r2SCAN+rVV10 predicts that the lead tin sulfide PbSnS2 [No. 26] has a number of electrons in occupied 6s states per Pb atom of 1.9, a DOS-weighted average of E − E_VBM over occupied Pb 6s states of -7.46 eV, a number of electrons in occupied 6p states per Pb atom of 1.6, a number of electrons in occupied 5s states per Sn atom of 1.7, a DOS-weighted average of E − E_VBM over occupied Sn 5s states of -5.73 eV and a number of electrons in occupied 5p states per Sn atom of 1.8.

r²SCAN gives the strontium iridium oxide Sr2IrO5 [No. 62] a number of electrons in occupied 5d states per Ir atom of 6.0, a DOS-weighted average of E − E_VBM over occupied Ir 5d states of -5.19 eV, a number of electrons in occupied 2p states per O atom of 5.0 and a DOS-weighted average of E − E_VBM over occupied O 2p states of -2.85 eV.

r²SCAN predicts that the Sc-Ir-Zn compound Sc3IrZn [No. 63] has a number of electrons in occupied 3d states per Sc atom of 1.9, a Sc 3d-band center vs. EF (occupied states) of -1.97 eV, a number of electrons in occupied 5d states per Ir atom of 8.1, an Ir 5d-band center vs. EF (occupied states) of -3.10 eV, a number of electrons in occupied 3d states per Zn atom of 9.9 and a Zn 3d-band center vs. EF (occupied states) of -7.61 eV.

r²SCAN predicts that CaGa2Sb2O7 [No. 155] has a number of electrons in occupied 4s states per Ga atom of 0.5, a DOS-weighted average of E − E_VBM over occupied Ga 4s states of -5.83 eV, a number of electrons in occupied 4p states per Ga atom of 0.8, a DOS-weighted average of E − E_VBM over occupied Ga 4p states of -3.62 eV, a number of electrons in occupied 5s states per Sb atom of 1.4 and a DOS-weighted average of E − E_VBM over occupied Sb 5s states of -5.82 eV.